DFT results

| formula | symmetry | functional | result | measured |
|---|---|---|---|---|
| SrBiNpO6 | #163 | r2SCAN shifted to the HSE06 gap | refractive index for 589 nm light polarised normal to the c axis 2.35; c-axis refractive index at 589 nm 2.03 | - |
| C2H6PONSCl2 | #2 | r2SCAN+rVV10 shifted to the HSE06 gap | refractive index at 589 nm in a direction 3° from the b axis 1.73; index of refraction at 589 nm for light polarized 35° from the c-axis 1.80; refractive index for 589 nm light polarised at an angle of 41° to the a-axis 1.83 | - |
| YSc2AlS6 | #146 | r2SCAN shifted to the HSE06 gap | refractive index for 589 nm light polarised normal to the c axis 2.73; c-axis refractive index at 589 nm 2.72 | - |
| HgGa2Br8 | #12 | r2SCAN+rVV10 shifted to the HSE06 gap | refractive index n along [010] at λ = 589 nm 1.97; refractive index for 589 nm light polarised at an angle of 43° to the a-axis 2.04; index of refraction at 589 nm for light polarized 40° from the c-axis 2.07 | - |
| melilite-type Ba2FeGe2O7 | - | r2SCAN+U shifted to the HSE06 gap | refractive index for 589 nm light polarised normal to the c axis 1.80; c-axis refractive index at 589 nm 1.83 | - |
| C16H14F3N5O | #4 | r2SCAN+rVV10 shifted to the HSE06 gap | refractive index for 589 nm light polarised at an angle of 28° to the a-axis 1.58; refractive index n along [010] at λ = 589 nm 1.80; index of refraction at 589 nm for light polarized 17° from the c-axis 1.81 | - |
| ferric oxychloride | #59 | r2SCAN+U+rVV10 shifted to the HSE06 gap | real part of the refractive index for E ∥ a at 589 nm 2.30; refractive index n along [010] at λ = 589 nm 2.24; c-axis refractive index at 589 nm 2.15 | - |
| Na3Pm3HfS8 | #166 | r2SCAN+rVV10 shifted to the HSE06 gap | refractive index for 589 nm light polarised normal to the c axis 2.51; c-axis refractive index at 589 nm 2.29 | - |
| K3NaTl4Br8 | R-3m | r2SCAN+rVV10 shifted to the HSE06 gap | refractive index for 589 nm light polarised normal to the c axis 1.96; c-axis refractive index at 589 nm 1.98 | - |
| Li2AgCrF8 | #65 | r2SCAN+U shifted to the HSE06 gap | real part of the refractive index for E ∥ a at 589 nm 2.03; refractive index n along [010] at λ = 589 nm 1.59; c-axis refractive index at 589 nm 1.73 | - |
| NaAgPb2Cl6 | #146 | r2SCAN+rVV10 shifted to the HSE06 gap | refractive index for 589 nm light polarised normal to the c axis 2.00; c-axis refractive index at 589 nm 1.95 | - |
| manganese(II) tungstate | #14 | r2SCAN+U shifted to the HSE06 gap | index of refraction at 589 nm for light polarized 10° from the c-axis 2.58; refractive index n along [010] at λ = 589 nm 2.68; refractive index for 589 nm light polarised at an angle of 32° to the a-axis 3.03 | MnWO4 (huebnerite, P2/c): refractive index 2.22 (at 589 nm) |
| Ni2Ti3V(PO4)6 | #1 | r2SCAN+U shifted to the HSE06 gap | refractive index at 589 nm in a direction 36° from the b axis 1.69; refractive index for 589 nm light polarised at an angle of 59° to the a-axis 1.84; refractive index at 589 nm in a direction 54° from the b axis 1.85 | - |
| Y2MgCoO6 | #14 | r2SCAN+U shifted to the HSE06 gap | refractive index for 589 nm light polarised at an angle of 50° to the a-axis 2.37; index of refraction at 589 nm for light polarized 15° from the c-axis 2.39; refractive index n along [010] at λ = 589 nm 2.42 | - |
| TlSrRhF6 | #74 | r2SCAN shifted to the HSE06 gap | real part of the refractive index for E ∥ a at 589 nm 1.73; refractive index n along [010] at λ = 589 nm 1.69; c-axis refractive index at 589 nm 1.69 | - |
| PbInBr2F | #59 | r2SCAN shifted to the HSE06 gap with spin–orbit coupling | real part of the refractive index for E ∥ a at 589 nm 2.54; refractive index n along [010] at λ = 589 nm 2.58; c-axis refractive index at 589 nm 2.36 | - |
| Ca4Ti3SnSi4O20 | #2 | r2SCAN shifted to the HSE06 gap | refractive index at 589 nm in a direction 40° from the b axis 1.86; refractive index for 589 nm light polarised at an angle of 17° to the a-axis 1.89; index of refraction at 589 nm for light polarized 26° from the c-axis 2.00 | - |
| Sr2GaAlTe5 | Cmc21 | r2SCAN+rVV10 shifted to the HSE06 gap | real part of the refractive index for E ∥ a at 589 nm 3.27; refractive index n along [010] at λ = 589 nm 3.05; c-axis refractive index at 589 nm 3.50 | - |
| Ag2HfTe3 | #12 | r2SCAN+rVV10 shifted to the HSE06 gap | refractive index n along [010] at λ = 589 nm 3.81; refractive index for 589 nm light polarised at an angle of 27° to the a-axis 3.69; index of refraction at 589 nm for light polarized 24° from the c-axis 4.24 | - |
| C17H9Cl2NO3Pb | P-1 | r2SCAN+rVV10 shifted to the HSE06 gap | refractive index for 589 nm light polarised at an angle of 26° to the a-axis 1.77; index of refraction at 589 nm for light polarized 6° from the c-axis 2.43; refractive index at 589 nm in a direction 19° from the b axis 2.89 | - |
| ZrSnGe2O7 | #5 | r2SCAN shifted to the HSE06 gap | RI at 589 nm (close to the ab-plane normal) 2.03; refractive index n along [010] at λ = 589 nm 2.06; refractive index for 589 nm light polarised at an angle of 3° to the a-axis 2.10 | - |
| Ac2HgO4 | #12 | r2SCAN shifted to the HSE06 gap | refractive index n along [010] at λ = 589 nm 1.99; refractive index for 589 nm light polarised at an angle of 58° to the a-axis 1.99; index of refraction at 589 nm for light polarized 29° from the c-axis 2.14 | - |
| Cs4Ho3ErSe8 | #166 | r2SCAN+rVV10 shifted to the HSE06 gap | refractive index for 589 nm light polarised normal to the c axis 2.46; c-axis refractive index at 589 nm 2.37 | - |
| Cu3O2F2 | #14 | r2SCAN shifted to the HSE06 gap | index of refraction at 589 nm for light polarized 48° from the c-axis 2.02; refractive index n along [010] at λ = 589 nm 2.08; refractive index for 589 nm light polarised at an angle of 22° to the a-axis 2.17 | - |
| BSeS | P-1 | r2SCAN+rVV10 shifted to the HSE06 gap | refractive index for 589 nm light polarised at an angle of 30° to the a-axis 1.88; refractive index at 589 nm in a direction 6° from the b axis 2.42; index of refraction at 589 nm for light polarized 39° from the c-axis 2.77 | - |
| C13H17NO2S | #2 | r2SCAN+rVV10 shifted to the HSE06 gap | refractive index at 589 nm nearly normal to the bc plane 1.55; index of refraction at 589 nm for light polarized 25° from the c-axis 1.83; refractive index at 589 nm in a direction 35° from the b axis 2.01 | - |
| Na2VCl6 | #14 | r2SCAN+U shifted to the HSE06 gap | refractive index for 589 nm light polarised at an angle of 11° to the a-axis 2.00; index of refraction at 589 nm for light polarized 21° from the c-axis 2.07; refractive index n along [010] at λ = 589 nm 2.10 | - |
| barium metavanadate | #14 | r2SCAN shifted to the HSE06 gap | refractive index at 589 nm nearly normal to the bc plane 2.25; refractive index n along [010] at λ = 589 nm 2.31; index of refraction at 589 nm for light polarized 10° from the c-axis 2.40 | - |
| La3Ta2O2N5 | I4/mmm | r2SCAN shifted to the HSE06 gap | refractive index for 589 nm light polarised normal to the c axis 3.03; c-axis refractive index at 589 nm 2.87 | - |
| La2ZnCrO6 | P-1 | r2SCAN+U shifted to the HSE06 gap | index of refraction at 589 nm for light polarized 36° from the c-axis 2.22; refractive index for 589 nm light polarised at an angle of 22° to the a-axis 2.38; refractive index at 589 nm in a direction 25° from the b axis 2.44 | - |
| Ba3AsP2 | P-62m | r2SCAN+rVV10 shifted to the HSE06 gap | refractive index for 589 nm light polarised normal to the c axis 2.82; c-axis refractive index at 589 nm 3.13 | - |
| KNaCdSnS4 | #82 | r2SCAN+rVV10 shifted to the HSE06 gap | refractive index for 589 nm light polarised normal to the c axis 2.28; c-axis refractive index at 589 nm 2.16 | - |